- cubic perovskite O3PbTi, pressure: 5 GPa: AM05 calculated band gap 1.63 eV
- Ni2In-type Rb2S [P63/mmc, no. 194]: PET-OMAD-S (machine-learned potential) energy relative to the Fm-3m structure 63.52 meV/atom
- rock-salt SrSe [Fm-3m]: PBEsol bulk modulus 45 GPa [lab value: bulk modulus = 46.7 GPa (298 K, isothermal)]
- CoFeMn2 [Pmm2, no. 25], uniaxial strain ε = +1% along [001]: MACE-MPA-0 (machine-learned potential) volume 10.6 Å³/atom
- Sn3Ge3N8 [R3], -2.4% biaxial strain in the (0001) plane: PBEsol energy relative to the unstrained cell 11.94 meV/atom, mean in-plane stress, positive in tension -5.807 GPa
- Al4As3P [Amm2, no. 38]: GFN1-xTB (tight binding) volume 21.5 Å³/atom
- Br3CsMg [P63/mmc, no. 194], with the lattice vectors of CsCdBr3: r2SCAN (remark: without LO-TO splitting) highest zone-center phonon 305 cm-1
- NbSe2Te2W [P3m1, no. 156]: vdW-DF2 (remark: doubtful: it includes the strain energy of another functional's geometry) formation energy -0.25 eV/atom
- epsilon-FeSi: RPBE formation energy -0.45 eV/atom [lab value: formation enthalpy = -19.2 kcal/mol (298 K, listed as formation energy)]
- Na2CoSnO4 [Pc]: PBE+U largest spin moment on one atom 2.680 μB
- Hf2Ti7 [Amm2, no. 38], uniaxial strain ε = +2% along [100]: LDA longest distance from Hf to its first shell of neighbours 3.071 Å, mean transverse strain -0.420 %
- Sb4Se3Te3, atomically thin sheet, uniaxial strain εxx = +1.5%, x ∥ shortest lattice vector: HSE06@PBE calculated smallest direct gap 1.212 eV